Simulation summary

formula; space group; functional; result
KHgSbBr6; P312; r2SCAN+rVV10; "electron mass m* in the basal (ab) plane 0.76 m₀; electron effective mass along [001] 0.67 m₀"
ordered Rb₀.₅K₀.₅AlCl₄; R3̄, #148; r2SCAN+rVV10; "electron mass m* in the basal (ab) plane 0.43 m₀; electron effective mass along [001] 0.46 m₀"
C₆H₂₀N₂S₆; P2/c, #13; r2SCAN+rVV10; "electron eff. mass (16° off the (100) normal) 1.2 m₀; effective electron mass in the b direction 4.6 m₀; electron effective mass at 16° from the c axis 5.6 m₀"
C₁₂H₁₃N₂O₈V; P1̄, #2; r2SCAN+rVV10; "conduction-band effective mass at 18° from [110] 3.3 m₀; conduction-band effective mass at 6° from [11̄0] 4.3 m₀"
CoCu₂GeSe₄; Pmn2₁, #31; r2SCAN meta-GGA; "electron effective mass along [001] 1.8 m₀; effective electron mass in the a direction 2.7 m₀; effective electron mass in the b direction 3.7 m₀"
HfIn₂MgO₆; R3, #146; r2SCAN meta-GGA; "electron mass m* in the basal (ab) plane 0.34 m₀; electron effective mass along [001] 0.37 m₀"
Pb2TiVO6; I4mm; r2SCAN+U; "electron mass m* in the basal (ab) plane 3.6 m₀; electron effective mass along [001] 31 m₀"
Na₂PuS₄Sb; P2/m, #10; r2SCAN meta-GGA; "conduction-band effective mass at 6° from [101] 8.6 m₀; effective electron mass in the b direction 11 m₀; conduction-band effective mass at 6° from [101̄] 31 m₀"